[DFT (r2SCAN)] As on Ga's site near the interface of HfO2 on GaAs(110), 4.9 Å into the GaAs from interface 2, the lower (110) face of GaAs against HfO2, at a site bonded to 4 As (remark: one site in one model; shallow levels aren't counted): preferred charge state in the p-type limit (Fermi level at the GaAs VBM) = 1 e, stable charge q at the GaAs conduction-band edge Fermi level position = 0.00 e
[PBEsol ΔSCF on r²SCAN+rVV10 geometries] hydroxylated (-111) face of monoclinic-phase ZrO2 bearing 4.5 bridging OH groups per square nanometer, C atom (bonded to 2 H and 2 C; one of 2 alike) of intact adsorbed Ru(EtCp)2, coverage = 0.75/nm2 (remark: not checked against measurements): core-level C 1s binding-energy shift (relative to C bonded to 2 H and 2 C in gaseous Ru(EtCp)2) = -0.56 eV
[DD-r²SCAN] zinc-blende GaP (F-43m), P on Ga's site, net spin 1 μB at charge +1 and 0 μB at charge 0: mass-weighted displacement ΔQ between charge states +1 and 0 = 6.88 amu^½ Å, largest atomic displacement between the +1 and 0 charge states = 1.11 Å
[transition-state theory with Eckart tunneling on ωB97M-V//ωB97X-D3(BJ)] the gas-phase oxygen transfer Ir(EtCp)(CO) + N2O → IrO(EtCp)(CO) + N2 (remark: this method missed its lab check on rates; needs a change of spin, so may be far slower; another path, which needs no crossing of spins, may set the rate; overstated, as the saddle lies below the reactants; strong spin-orbit coupling is left out; a far lower saddle may exist): base-10 logarithm of the bimolecular rate constant in cm³ molecule⁻¹ s⁻¹ for the singlet path at 100 °C in the high-pressure limit = -12.4, base-10 logarithm of the bimolecular rate constant in cm³ molecule⁻¹ s⁻¹ for the singlet path at 200 °C in the high-pressure limit = -13.0, base-10 logarithm of the bimolecular rate constant in cm³ molecule⁻¹ s⁻¹ for the singlet path at 300 °C in the high-pressure limit = -13.3, base-10 logarithm of the bimolecular rate constant in cm³ molecule⁻¹ s⁻¹ for the singlet path at 400 °C in the high-pressure limit = -13.6
[PBEsol on HSE06 geometries] β-Ga2O3 (C2/m), Hf on Ga's site next to Li on Ga's site, charge +1, spin 1, on the Ga site with 4 O at a mean 1.84 Å and the Ga site with 6 O at a mean 2.00 Å, about C1 symmetry, nucleus: O with 2 Ga at 1.89 to 2.01 Å and 1 Li at 1.93 Å, 2.99 Å from the atom with the most spin: Fermi contact hyperfine coupling a_iso of ¹⁷O = -15.4 MHz, ¹⁷O anisotropic hfi parameter (A∥ − a)/2 = -47.7 MHz, ¹⁷O quadrupole coupling constant = -7.95 MHz, net unpaired spin inside the atomic Voronoi polyhedron = 0.639 electrons
[LC-ωPBE-D3(BJ)/SMD//B3LYP-D4 with no outer waters] aqueous-phase ligand exchange [Au(C2H3O2)(H2O)] + C2H3O2⁻ ⇌ [Au(C2H3O2)2]⁻ + H2O, ligand, in any protonation state: acetate (remark: the same calculation in ωB97M-V/SMD missed its lab check; the method's mean absolute error on like measurements is 10.4 log units): log₁₀ K_bind (25 °C) = 7.4
[RPBE] interstitial B at the Σ3 (111)[1-10] symmetric tilt grain boundary in fluorite NiSi2, one solute atom per 0.88 nm² (remark: not checked against measurements; on the faces it's nearly two separate defects): Δ(2γ_int) per solute atom in the Rice-Wang model, solute in the as-cleaved position (negative = embrittling) = 1.17 eV
[DFT (r2SCAN)] amorphous phase of In-Ga-Zn-O with 10:1:1 cation stoichiometry, In atom (bonded to 5 O; 3.94 Å from the defect) at an O vacancy with one H 2.7 Å away (charge -1; as H on metal; the missing O was bonded to 3 In; the metals nearest to the vacant site are Ga at 1.6 Å, In at 2.1 Å, In at 2.1 Å, In at 2.2 Å and In at 3.9 Å) (remark: such values missed their lab check, which had only other elements; a learned potential made the glass; it may ionize in a larger cell; metals trap two of the electrons, and in HSE06 such forms are almost never as stable as charge +1): ¹¹⁵In quadrupole coupling C_Q (eQV_zz/h) = -155 MHz, quadrupole asymmetry parameter η = 0.81
[optB88-vdW//rev-vdW-DF2] *HCO → *CO + *H on the Hf/N-terminated HfN(100) facet (remark: not checked against measurements): reaction energy with each species adsorbed separately = 0.28 eV
[HSE06 ΔSCF on r²SCAN geometries] amorphous phase of In-Ga-Zn-O with 1:2:1 cation stoichiometry, Ga atom (neighbours O at 1.83, 1.92, 1.94 and 1.99 Å; H at 1.70 Å; nearest metal Ga at 2.97 Å; 1.7 Å from the defect) at an O vacancy holding two H (charge 0; as two H on metals; the missing O was bonded to 2 In, 1 Ga and 1 Zn; nearest metals Zn at 2.1 Å, In at 2.2 Å, Ga at 2.3 Å, In at 2.4 Å and In at 3.3 Å) (remark: not checked against measurements; a learned potential made the glass): gallium 2p core-level binding energy minus its mean value in the film without defects = -0.39 eV
[r²SCAN on HSE06 geometries] zinc-blende SiGe (F-43m), Cr on Si's site, an ordered alloy, charge 0, spin 1, about Td symmetry, nucleus: Cr with 4 Ge at 2.48 Å, part of the defect and with the most spin (remark: may be spin-contaminated): net unpaired spin inside the atomic Voronoi polyhedron = 3.265 electrons
[HSE06+D3(BJ)//r²SCAN+rVV10] Zr₁ on the siloxane-bridged α-quartz SiO2(0001) surface (remark: the same calculation in r2SCAN+rVV10 missed its lab check on metal adatoms): adatom adsorption energy E_ads (gas-phase atom as zero, negative if bound) = -0.492 eV
[DFT (r2SCAN)] amorphous oxide of Ga and Zn in the atomic ratio 2:1, Ga atom (neighbours O at 1.82, 1.83, 1.84 and 2.05 Å; nearest metal Ga at 3.01 Å; 2.62 Å from the defect) at an O vacancy (charge +2; the missing O was bonded to 2 Ga and 1 Zn; nearest metals Zn at 1.8 Å, Ga at 2.1 Å, Ga at 2.6 Å, Zn at 3.0 Å and Ga at 3.3 Å) (remark: such values missed their lab check; a learned potential made the glass): ⁷¹Ga quadrupolar coupling constant C_Q = 27.2 MHz, quadrupole asymmetry parameter η = 0.24
[r²SCAN+rVV10] Sr/Hf co-substituted wurtzite GaN with cation-site fractions of 4.17% Sr and 4.17% Hf, zero pressure, single Ga44Sr2Hf2N48 SQS realization, uniform (no nucleation or domain walls) switching through the layered hexagonal structure: transition-state cell volume normalised by the number of cation sites = 23.06 Å3, transition-state c/a ratio = 1.405, calculated electronic band gap (at the transition state) = 1.7 eV
[r²SCAN+rVV10] single adsorbed nickel atom on (110)-oriented molybdenum strained 1.5% in biaxial tension: nearest Mo neighbor distance at the minimum-energy binding site = 2.38 Å, adsorption height at the most stable site, measured from the clean surface's topmost atom = 1.71 Å, Bader charge at the preferred adsorption site = -0.42 e, absolute Hirshfeld spin moment of the adatom at its most stable site = 0.00 μ_B
[DFT (r2SCAN)] Ta2N (P-3m1), free-standing 1.78 nm thick (10-10) film, 20 atomic layers, both faces Ta-terminated and cut 0.89 Å above the next Ta layer (remark: magnetic here, unlike the bulk, perhaps spuriously; functionals differ widely on its moments): DOS at EF = 0.515 states/(eV atom)
[HSE06 on r²SCAN geometries] Ge (Fd-3m) substitutionally doped with 1.4×10²¹ cm⁻³ Cd (3.12 at.%), regularly spaced neutral dopants, constrained to the pristine r2SCAN cell, no SO coupling, CBM assigned to the L point (remark: not checked against measurements): Fermi level penetration into the valence band (rigid bands of the pure host, same hole density) = 0.726 eV, DOS(EF) of the pristine host under equivalent rigid-band hole doping = 6.8e+21 per eV per cm³
[BEEF-vdW on rescaled rev-vdW-DF2 geometries] interstitial N in the subsurface of Sc-terminated ScSi(010), c < a < b, 1.7 N nm⁻², lowest-energy position down to 2.15 Å below the surface (remark: the same calculation in rev-vdW-DF2 missed its lab check on pure metals): formation energy of absorbed N from gas-phase NH3 with 3/2 H2(g) as by-product (negative means exothermic) = 0.59 eV
[r²SCAN+rVV10] Ru(0001)-(2×2) with 0.25 ML of O in hcp sites, surface Ru atom (bonded to 9 Ru, and to Cl and Si of the adsorbate; 1.2 Å below the adsorbate-free surface's top heavy atom) beside the adsorbed product of the step Si2Cl6 → SiCl3* + SiCl3* (SiCl3 = trichlorosilyl), coverage = 0.99/nm2 (remark: the product may have lower forms): smallest bond length d(Ru–Ru) = 2.57 Å, largest bonded Ru–Ru distance = 2.78 Å, Ru–Cl(ads) bond length = 2.67 Å, Ru–Si(ads) bond length = 2.95 Å
[RPBE//rev-vdW-DF2] cleavage of MoO2Br2* into MoOBr2* + O* on a tetragonal MoSi2(112) slab terminated by Si and pre-covered by 4.0 N(CH3)2 per nm², 1.24 nm² surface supercell (remark: the surface itself rearranges; any barrier to entering the layer is left out): saddle-point energy with respect to the gaseous reactant = 0.49 eV
[LC-ωPBE-D3(BJ)/SMD//B3LYP-D4] reaction of H2SO4 with In(OH)2(H2O)–PH2 (model compound for InP) that cleaves the In–P linkage in aqueous solution, 3 more waters included explicitly, 1 mol dm⁻³ etchant with its components already associated, metal first takes up the new ligand (remark: this method missed its lab check; the change with temperature is unreliable; the metal has fewer neighbors than in many solids, so may react far more easily than its film; the metal may hold too few waters; ωB97M-V's barriers on metals are below measured ones): decadic logarithm of the Eyring–Polanyi rate per bond in s⁻¹ at 160 °C with the pre-formed etchant complex at 1 mol dm⁻³ = 4.5
[rev-vdW-DF2] CH3 adsorbed on Rh(111) precovered with 1.9 (MeCp) per nm², 1.57 nm² cell (remark: this method missed its lab check on clean surfaces; the clean surface's cell may differ in width): adsorption energy penalty vs. the clean surface (positive = weaker binding) = 0.14 eV
[DFT (r2SCAN)] RuO2 (P42/mnm), rutile-type structure, in tension along [110], other stresses relaxed (remark: run without spin, though a magnetic state lies lower at the highest stress): lateral strain normal to both the tensile axis and [001] at 1% elongation = 0.0 %, lateral strain normal to both the tensile axis and [001] at 2.5% elongation = 0.1 %
[PBEsol on HSE06 geometries] diamond cubic Si, carbon substitutional adjacent to a tellurium substitutional, charge +1, spin 1/2, about C3v symmetry, nucleus: Si with 4 Si at 2.35 to 2.36 Å, 5.51 Å from the atom with the most spin, mean of 3 alike (remark: sensitive to the k-mesh; the isotropic part lacks core polarization): isotropic part of the ²⁹Si hyperfine tensor = -7.09 MHz, ²⁹Si anisotropic hyperfine parameter b (with A∥ = a + 2b) = -1.34 MHz